Simulation summary

Task: estimate the HISS result for O-site vacancy in 2:1 In:Zn amorphous oxide (cation atomic ratio) (Fermi level at the conduction band edge, relative to ½O₂) (remark: a learned potential made the glass; not checked against measurements).
Answer: SD over samples of the formation energy at the ground-state site, q = +2 0.23 eV and SD over samples of the formation energy at the ground-state site, q = 0 0.18 eV

Q: What does PBEsol + Boltzmann transport with a constant mean free path give for La₂PI₂ (P3̄m1) (r²SCAN geometry) (remark: not checked against measurements; without dispersion, so weakly bound layers or chains may lie too far apart)?
A: The transverse Lorentz-force magnetoresistance Δρ/ρ (mean over three axes, B × MFP = 100 T nm) is 0.52 %, the transverse Lorentz-force magnetoresistance Δρ/ρ (mean over three axes, B × MFP = 1000 T nm) is 34 %, the orbital Δρ_∥/ρ_0 averaged over three axes at Bℓ = 100 T·nm is 0.22 % and the orbital Δρ_∥/ρ_0 averaged over three axes at Bℓ = 1000 T·nm is 14 %.

Task: estimate the PBEsol (partly with r2SCAN force constants) + T-matrix and Boltzmann transport result for substitutional F in diamond cubic Si (Fd3̄m) (neutral, 1 unpaired electron, F relaxed off the site, like an interstitial beside a vacancy, 1e20 defects/cm³, 300 K, relaxation-time approximation) (remark: the same calculation in r2SCAN missed its lab check; leaves out scattering by the defect's spin or reorientation; rough, as its spin state depends on the k-points; rough, as an atom is too loosely held to be harmonic).
Answer: frequency up to which the spectral thermal conductivity integrates to 50% of κ_lat 1.0 THz and phonon mean free path (MFP) at which cumulative κ reaches 50% of the total 740 nm

Task: estimate the a mean-field microkinetic model on optB88-vdW//rev-vdW-DF2 (worse than guessing on published processes) result for thermal ALD of RuSi on Ru/Si-terminated CsCl-type RuSi(110) from Ru(CO)5, then Si3H8 (doses: 10 Pa for 2 s then 100 Pa for 10 s, with 5 s purges) (remark: this model missed its lab check; growth from the precursor alone may be false; the model has no sink for the precursor's carbon, so any that stays limits growth; unlimited, CVD-like growth from an endless supply of gas, off the film's composition).
Answer: net growth per cycle (GPC) of Ru at 300 °C 31000 atoms/nm² and net growth per cycle (GPC) of Si at 300 °C 47000 atoms/nm²

Task: estimate the ωB97M-V/SMD//B3LYP-D4 result for the intermediate in the aqueous cleavage of the Si-H bond of Si(SiH3)(OH)2-H (a cluster model of silicon) by HF2⁻ (3 further explicit waters, etchant at 1 mol/L, associative path; at this point: adduct).
Answer: Wiberg bond order between the central Si and the leaving H 0.86, net atomic charge of the silicon centre from intrinsic atomic orbitals 1.26 e, IAO charge q(H) of the leaving atom -0.22 e and Wiberg bond index of the newly formed Si–F bond 0.41

Task: estimate the LDA on PBEsol geometries result for antisite disorder in Al₂Y (Fd3̄m) (long-range order parameter S = 0.01, with 1 fully ordered and 0 fully disordered) (remark: the lattice partly rebuilt itself on relaxing; a cell changed shape, which a film might not allow).
Answer: Fermi-level DOS per atom 0.61 states/(eV atom) and E − E_perfect per atom 0.273 eV per atom

Q: What does RPBE give for a pseudomorphic V overlayer on Ta(100) (remark: the same calculation in r2SCAN+rVV10 missed its lab check on wetting)?
A: The formation energy per atom of monolayer 1 relative to the unstrained bulk metal (negative = wetting) is 0.01 eV, the layer-resolved formation energy per atom, ML 2, relative to unstrained bulk metal is 0.14 eV, the layer-resolved formation energy per atom, ML 3, relative to unstrained bulk metal is 0.13 eV, the excess surface energy of the monolayer-covered substrate over the bare substrate, bulk-metal reference is 0.01 J/m², the average energy per atom to desorb the whole first monolayer as free atoms is 4.83 eV and the energy per film atom to move the first monolayer from on top of the substrate to just below its top layer is 0.04 eV.

Task: estimate the r2SCAN result for an In atom (bonded to 5 O; 2.72 Å from the defect) at an O vacancy holding one H (charge -1; as H on metal; the missing O was bonded to 1 In, 1 Ga and 1 Zn; nearest metals In at 1.5 Å, Ga at 1.7 Å, Zn at 1.9 Å, Zn at 3.4 Å and Zn at 3.4 Å) in a-InGaZnO₄ at a low density of 5.24 g/cm³ (remark: not checked against measurements; a learned potential made the glass; metals trap two of the electrons, and in HSE06 such forms are almost never as stable as charge +1; without the cell's charged background, about 0.2 eV higher per unit of positive charge; with the core hole its sign may differ).
Answer: In 1s BE shift (initial state only) vs. mean In BE of the defect-free film 0.07 eV and initial-state indium 1s core-electron binding energy minus that of the same atom without the defect 0.30 eV

Task: estimate the r2SCAN+rVV10 result for lutetium-doped Al₀.₈₃Sc₀.₁₇N, rocksalt phase, doping level 2.08% of cation sites (cell and ions relaxed to zero stress, single Al₃₉Sc₈LuN₄₈ SQS cell).
Answer: Q_Bader(Al), mean 2.53 e, Q_Bader(Sc), mean 1.89 e, Q_Bader(Lu), mean 1.94 e and Q_Bader(N), mean -2.41 e

Q: What does RPBE//r2SCAN+rVV10 give for the reaction Hf(HCOO)* + F* + HCOOH(g) → Hf(HCOO)2* + HF(g) at a top Hf atom (originally bonded to already come out onto the surface, 6.3 Å from its site, and has 6 F) on F-terminated m-HfO₂(1̄11) (18.3 F nm⁻²) (1.31 nm² supercell with the surface rebuilt) (remark: not checked against measurements; the surface has many rebuilt forms, and lower ones may exist; the surface is metastable, as it has a lower form)?
A: The ligand uptake energy (negative = exothermic) is 0.07 eV.

Q: What does ωB97M-V without VV10//ωB97X-D3(BJ) give for gaseous SnCl2(SMe2) (name: dichloro(dimethyl sulfide)tin)?
A: The magnitude of the dipole moment is 4.96 D.

Q: What does PBEsol ΔSCF on r2SCAN+rVV10 geometries give for a Cl atom (bonded to 3 Ru of the surface) of the adsorbed product of the step MoCl5 → MoCl4* + Cl* on bare Ru(0001) (coverage 0.99 per nm²) (remark: not checked against measurements; the product may have lower forms)?
A: The Cl 2p3/2 BE shift (after adding the work function of the surface without adsorbates, reference: Cl attached to H in HCl vapor) is -3.32 eV.

Q: What does PBE0-D3(BJ)/SMD//B3LYP-D4 give for the aqueous cleavage of the Si-O bond of C8H24O4Si4 (SMILES C[Si]1(C)O[Si](C)(C)O[Si:1](C)(C)[O:2][Si](C)(C)O1, between its mapped atoms) by OH⁻ (3 extra explicit H2O, [etchant] = 1 M, associative pathway) (remark: this method missed its lab check)?
A: The ΔG of the reactant complex vs. separated reactants (25 °C) is 35.2 kJ/mol, the G(TS1) − G(separated reactants) for Si–O formation at 25 °C is 81.6 kJ/mol, the Gibbs energy of the addition intermediate at 25 °C measured from the isolated reactants is 74.1 kJ/mol, the ΔG_TS2 relative to the free reactants (Si-O breaking, T = 25 °C) is 94.8 kJ/mol and the free energy of the product complex with respect to the isolated reactants at 25 °C is 15.8 kJ/mol.

Task: estimate the TASK result for a Si vacancy near the interface of SiO2 on 4H-SiC(11-20) (in 4H-SiC, 2.2 Å from interface 2, site coordinated by 4 C) (remark: one site in one model; the defect moves or rebonds away from this site; includes a wider rearrangement of the stack; the same calculation in HSE06 missed its lab check).
Answer: effective electron correlation energy, U_eff, of the defect in charge state +1 1.27 eV, effective electron correlation energy, U_eff, of the defect in charge state 0 -0.09 eV and effective electron correlation energy, U_eff, of the defect in charge state -1 0.77 eV

Task: estimate the rev-vdW-DF2 result for RhO(CH₂CHCHCH₂)* dissociation to Rh(CH₂CHCHCH₂)* + O* at the (211) surface of rhodium (remark: this method puts whole depositions too far uphill).
Answer: reaction energy with each species adsorbed separately -0.20 eV

Task: estimate the ωB97M-V//r2SCAN+rVV10 result for CoCp2 adsorbed on hydroxylated monoclinic HfO2(-111), with 2.3 terminal OH and 2.3 bridging OH per nm² (molecular adsorption, coverage 0.76 nm⁻²) (remark: not checked against measurements).
Answer: adsorption energy E_ads (negative = exothermic) -0.96 eV

Task: estimate the r2SCAN+rVV10 result for gallium-doped wurtzite Al₀.₆₇Sc₀.₃₃N (16.7% of cation sites) (fully relaxed, one Al₂₄Sc₁₆Ga₈N₄₈ SQS, lowest unconstrained polarization switching pathway found for 48 f.u.) (remark: not checked against measurements).
Answer: energy barrier to polarisation reversal, ΔE_b 70.2 meV per formula unit

Q: What does DD-r2SCAN give for interstitial Fe in alpha-quartz SiO2 (P3221) (net spin 3 μB at charge -1 and 2 μB at charge -2, in a metastable form at charge -2) (remark: from an extrapolated curve; such values missed their lab check)?
A: The reorganisation energy λ for q = -2, starting at the q = -1 equilibrium geometry is 2.65 eV.

Task: estimate the rev-vdW-DF2 result for the surface reaction Rh(C₂H₅)F₃_ads → RhF₃_ads + C₂H₅_ads at the Al/Rh-terminated (110) surface of RhAl (remark: this method missed its lab check).
Answer: E_TS − E_IS, with the adsorbed reactant as initial state 1.24 eV

Q: What does LAK on r2SCAN geometries give for an O atom (bonded to 2 In, 1 Ga and 1 Zn; 3.16 Å from the defect) at interstitial H (charge -1; as H on metal; nearest metals Zn at 1.7 Å, Ga at 1.9 Å, Ga at 2.5 Å, Ga at 2.8 Å and Zn at 3.1 Å) in amorphous multicomponent oxide with In, Ga and Zn cations in a mole ratio of 1:2:1 (remark: such values missed their lab check; a learned potential made the glass; usually not the lowest form at this charge; includes a lasting rearrangement of the glass)?
A: The ¹⁷O quadrupole coupling constant (C_Q) is 2.93 MHz.

Task: estimate the HSE06 ΔSCF result for an N atom (bonded to 3 Ga at 1.91 to 2.00 Å and 1 Al at 1.92 Å; 2.4 Å from the defect's centre; 0.7 Å into the GaN from the interface at the N face (000-1) of GaN) at interstitial H (charge -1; 2.2 Å into the GaN from the interface at the N face (000-1) of GaN) in a stack of Al2O3 on GaN(0001) (remark: atoms' shifts narrowly missed their lab check; one small model of the interface; the glass has partly ordered).
Answer: N 1s core-level shift (CLS) from the mean binding energy inside the GaN in the absence of the defect -0.85 eV

Q: What does ωB97M-V//ωB97X-D3(BJ) give for the gas-phase dissociation SiH(NEt2)2⁻ → SiH(NEt2)⁻ + NEt2 (remark: not checked against measurements)?
A: The dissociation energy (T = 0 K) is 3.22 eV.

Task: estimate the r2SCAN+rVV10 result for pseudomorphic Pd on Rh(111).
Answer: lattice mismatch strain with respect to the film's own fcc (111) (positive for a film in tension) -2.6 %

Q: What does r2SCAN give for an O atom (bonded to 1 In and 2 Ga; 3.60 Å from the defect) at interstitial H (charge +1; as a hydroxyl; nearest metals Ga at 2.5 Å, In at 2.6 Å, In at 2.6 Å, Zn at 2.8 Å and In at 2.9 Å) in amorphous multicomponent oxide with In, Ga and Zn cations in a mole ratio of 2:1:1 (remark: not checked against measurements; a learned potential made the glass; without the cell's charged background, about 0.2 eV higher per unit of positive charge; with the core hole its sign may differ)?
A: The O 1s BE shift (initial state only) vs. mean O BE of the defect-free film is 0.40 eV and the initial-state oxygen 1s core-electron binding energy minus that of the same atom without the defect is 0.11 eV.

Task: estimate the r2SCAN+rVV10 result for a single Cu adatom on a free monolayer of MoS2, with one top S in 16 missing (no reaction with the surface) (remark: this method missed its lab check).
Answer: atomic binding energy to the surface, referenced to the atom in vacuum (positive if bound) 3.31 eV

Q: What does scalar-relativistic Hartree-Fock give for a pair of neutral Zn and Bi atoms in vacuum (vs. E_cm, classical scattering on the repulsive part of V(r), lowest state found) (remark: not checked against measurements)?
A: The σ_MT(E = 100 eV) is 4.87 Å², the σ_MT(E = 300 eV) is 3.15 Å², the σ_MT(E = 1000 eV) is 1.79 Å² and the σ_MT(E = 3000 eV) is 0.984 Å².

Task: estimate the r2SCAN+rVV10 result for a free-standing (100) film of 10 cation layers cut from tetragonal (P42/nmc) ZrO2 (indexed on a 3.6 × 3.6 × 5.2 Å cell, bare) (remark: the same calculation in HSE06 missed its lab check; it may have no barrier to the lower form; only metastable; the k-mesh can miss a band edge).
Answer: mean bulk-based ionization potential (IP) of the top and bottom surfaces 7.00 eV

Task: estimate the HSE06 result for a N antisite on the Al site in 2H-AlN (charge -2, spin 1, about Cs symmetry, nucleus: Al with 4 N at 1.86 to 1.93 Å, 2.41 Å from the atom with the most spin, mean of 2 alike) (remark: the isotropic part lacks core polarization).
Answer: smallest-magnitude principal component of A(²⁷Al) 22.8 MHz, principal ²⁷Al hyperfine coupling of second-largest magnitude 23.1 MHz and aluminum-27 A-tensor principal value with the largest magnitude 29.7 MHz

Task: estimate the PBE0-D3(BJ)//ωB97X-D3(BJ) result for the reaction AlH₂Cl(g) + e⁻ → AlHCl(g) + H⁻(g) (remark: not checked against measurements).
Answer: thermodynamic threshold (T = 0 K) 2.76 eV

Task: estimate the RPBE on rescaled r2SCAN geometries result for a free-standing 0.63 nm diameter [110] nanowire of Ir (Fm3̄m) (longitudinal transport at 300 K, 6 atoms per period) (remark: not checked against measurements; the relaxation wasn't fully converged; functionals differ widely on its moments).
Answer: ballistic conductance 8.07 G₀, ballistic conductance per unit cross-sectional area 1.95 ×10¹⁵ S/m², bulk-normalized ballistic conductance per area 0.979, relative conductivity σ/σ_bulk (constant-τ approximation, same τ for both) 0.587 and relative contribution of the majority spin channel to the total ballistic conductance 38 %

Task: estimate the LAK result for LiMg₂Tl (Fm3̄m) (r²SCAN geometry) (remark: the lattice has imaginary phonons at 295 K in one or more functionals).
Answer: ρ₀λ product (constant mean free path approximation) 21.6 ×10⁻¹⁶ Ω m²

Q: What does rev-vdW-DF2//r2SCAN+rVV10 give for the reaction O-H* + Si3H8 → O-SiH2(SiH3)* + SiH4 on amorphous Al₂O₃ surface bearing 7.2 OH groups per nm² (supercell area of 1.11 nm²) (remark: not checked against measurements; one patch of a glass that a learned potential made; other bonds change too; the slab has a lower form)?
A: The reaction energy from the separated reactants to the adsorbed products is -1.54 eV, the ΔE_r for non-interacting reactants going to non-interacting products is -1.23 eV and the by-product desorption energy is 0.31 eV.